First-principles data

With DD-r2SCAN, we obtain for a nitrogen-for-oxygen substitution (N$_{O}$) in polar orthorhombic HfO$_{2}$ in Pca2$_{1}$ (4-coordinate O site, mean O–Hf bond length 2.18 Å, spin-only moments 0 μB (charge +7) and 1 μB (charge +6)) (remark: it has rearranged away from the named sites; a lower electronic state was found; one charge is never the lowest (negative U); an unsure charge correction; a lower structure may be missing; such values missed their lab check) a relaxation energy (charge +7, from the geometry of charge +6) of 2.71 eV and a relaxation energy (charge +6, from the geometry of charge +7) of 4.07 eV.
With HSE, we obtain for a cobalt-for-aluminum substitution (Co$_{Al}$) in α-Al$_{2}$O$_{3}$ (total magnetic moment 0 μB for q = 0 and 1 μB for q = -1, metastable configuration at q = -1) (remark: a lower electronic state was found; such values missed their lab check) a relaxation energy (charge 0, from the geometry of charge -1) of 1.44 eV, a Huang Rhys factor (charge 0, from the geometry of charge -1) of 19, an effective phonon energy (charge 0, along the 0/-1 configuration coordinate) of 69 meV, a relaxation energy (charge -1, from the geometry of charge 0) of 1.49 eV, a Huang Rhys factor (charge -1, from the geometry of charge 0) of 20 and an effective phonon energy (charge -1, along the 0/-1 configuration coordinate) of 66 meV.
With HSE, we obtain for a sodium-for-indium substitution (Na$_{In}$) in bixbyite In$_{2}$O$_{3}$ in Ia$\bar{3}$ (6-coordinate In site, mean In–O bond length 2.19 Å, spin-only moments 1 μB (charge +1) and 0 μB (charge 0)) (remark: the same atoms are lower as another defect; from an extrapolated curve; such values missed their lab check) a relaxation energy (charge +1, from the geometry of charge 0) of 0.86 eV and a Huang Rhys factor (charge +1, from the geometry of charge 0) of 28.
With HSE, we obtain for a pair made of the hydrogen interstitial and an oxygen self-interstitial (H$_{i}$–O$_{i}$) in β-Ga$_{2}$O$_{3}$ in C2/m (total magnetic moment 1 μB for q = 0 and 0 μB for q = -1, metastable configuration at q = 0) (remark: one charge is never the lowest (negative U); such values missed their lab check) a relaxation energy (charge 0, from the geometry of charge -1) of 1.40 eV, a Huang Rhys factor (charge 0, from the geometry of charge -1) of 52, an effective phonon energy (charge 0, along the 0/-1 configuration coordinate) of 23 meV, a relaxation energy (charge -1, from the geometry of charge 0) of 2.41 eV, a Huang Rhys factor (charge -1, from the geometry of charge 0) of 64 and an effective phonon energy (charge -1, along the 0/-1 configuration coordinate) of 35 meV.
Calculations on a pair made of carbon on the silicon site and the silicon vacancy (C$_{Si}$–V$_{Si}$) in 4H-SiC in P6$_{3}$mc (hexagonal–hexagonal Si site pair, spin magnetic moment per defect of 1 μB at charge +1 and 0 μB at charge 0) with HISS (remark: the same atoms are lower as another defect; may be a broken-symmetry spin state; the spin is unsure; such values missed their lab check) yield a relaxation energy (charge +1, from the geometry of charge 0) of 0.58 eV, a Huang Rhys factor (charge +1, from the geometry of charge 0) of 17, an effective phonon energy (charge +1, along the +1/0 configuration coordinate) of 30 meV, a relaxation energy (charge 0, from the geometry of charge +1) of 1.38 eV, a Huang Rhys factor (charge 0, from the geometry of charge +1) of 20 and an effective phonon energy (charge 0, along the +1/0 configuration coordinate) of 67 meV.